crystal, symmetry, method, result
CsCeO(AsO4), C2/c, r²SCAN, density-of-states mass of conduction electrons 47 m₀; conduction band effective density of states Nc at 300 K 8e+21 cm⁻³; energy of the next conduction band above the lowest one 0.00 eV; effective hole mass 2.0 m₀; valence-band density-of-states effective mass 7.0 m₀; valence-band effective DOS at 300 K 4.7e+20 cm⁻³
RbCeAuSe3, Cmcm, r²SCAN+rVV10, density-of-states mass of conduction electrons 34 m₀; conduction band effective density of states Nc at 300 K 4.9e+21 cm⁻³; energy of the next conduction band above the lowest one 0.00 eV; effective hole mass 1.3 m₀; valence-band density-of-states effective mass 3.1 m₀; valence-band effective DOS at 300 K 1.3e+20 cm⁻³
Ag3Mg2F7, "I4/mmm, No. 139", r²SCAN, density-of-states mass of conduction electrons 0.50 m₀; conduction band effective density of states Nc at 300 K 8.8e+18 cm⁻³; energy of the next conduction band above the lowest one 1.81 eV; effective hole mass 8.2 m₀; valence-band density-of-states effective mass 27 m₀; valence-band effective DOS at 300 K 3.5e+21 cm⁻³
C20H19Br, "Pc, No. 7", r²SCAN+rVV10, density-of-states mass of conduction electrons 2.7 m₀; conduction band effective density of states Nc at 300 K 1.1e+20 cm⁻³; energy of the next conduction band above the lowest one 0.04 eV; effective hole mass 17 m₀; valence-band density-of-states effective mass 13 m₀; valence-band effective DOS at 300 K 1.2e+21 cm⁻³
Ba3Mg2Cu2Sb4, "P-3m1, No. 164", r²SCAN+rVV10, density-of-states mass of conduction electrons 1.6 m₀; conduction band effective density of states Nc at 300 K 5e+19 cm⁻³; energy of the next conduction band above the lowest one 0.04 eV; effective hole mass 0.27 m₀; valence-band density-of-states effective mass 0.61 m₀; valence-band effective DOS at 300 K 1.2e+19 cm⁻³
Li5NpO6, "C2/m, No. 12", r²SCAN, density-of-states mass of conduction electrons 46 m₀; conduction band effective density of states Nc at 300 K 7.8e+21 cm⁻³; energy of the next conduction band above the lowest one 0.76 eV; effective hole mass 2.0 m₀; valence-band density-of-states effective mass 4.1 m₀; valence-band effective DOS at 300 K 2.1e+20 cm⁻³
Rb3Pm2TmSe6, "C2/m, No. 12", r²SCAN+rVV10, density-of-states mass of conduction electrons 1.3 m₀; conduction band effective density of states Nc at 300 K 3.9e+19 cm⁻³; energy of the next conduction band above the lowest one 0.30 eV; effective hole mass 0.74 m₀; valence-band density-of-states effective mass 1.4 m₀; valence-band effective DOS at 300 K 4.2e+19 cm⁻³
Ba3FeUSe6, "R-3c, No. 167", r²SCAN+rVV10, density-of-states mass of conduction electrons 3.4 m₀; conduction band effective density of states Nc at 300 K 1.6e+20 cm⁻³; CB1–CB2 separation within the CBM spin channel 0.00 eV; effective hole mass 28 m₀; valence-band density-of-states effective mass 11 m₀; valence-band effective DOS at 300 K 8.9e+20 cm⁻³
copper oxyselenite, "P213, No. 198", r²SCAN, density-of-states mass of conduction electrons 18 m₀; conduction band effective density of states Nc at 300 K 2e+21 cm⁻³; CB1–CB2 separation within the CBM spin channel 0.00 eV; separation between the spin-up and spin-down conduction band minima 0.06 eV; effective hole mass 15 m₀; valence-band density-of-states effective mass 13 m₀
CsMgPS4, P21/m, r²SCAN+rVV10, density-of-states mass of conduction electrons 0.76 m₀; conduction band effective density of states Nc at 300 K 1.6e+19 cm⁻³; energy of the next conduction band above the lowest one 0.52 eV; effective hole mass 1.7 m₀; valence-band density-of-states effective mass 4.9 m₀; valence-band effective DOS at 300 K 2.8e+20 cm⁻³
Al4SnSe7, "Pmn21, No. 31", r²SCAN+rVV10, density-of-states mass of conduction electrons 2.2 m₀; conduction band effective density of states Nc at 300 K 8.1e+19 cm⁻³; energy of the next conduction band above the lowest one 0.00 eV; effective hole mass 2.5 m₀; valence-band density-of-states effective mass 4.8 m₀; valence-band effective DOS at 300 K 2.7e+20 cm⁻³
C14H8N2, "C2/c, No. 15", r²SCAN+rVV10, density-of-states mass of conduction electrons 5.4 m₀; conduction band effective density of states Nc at 300 K 3.1e+20 cm⁻³; energy of the next conduction band above the lowest one 0.00 eV; effective hole mass 2.5 m₀; valence-band density-of-states effective mass 4.1 m₀; valence-band effective DOS at 300 K 2.1e+20 cm⁻³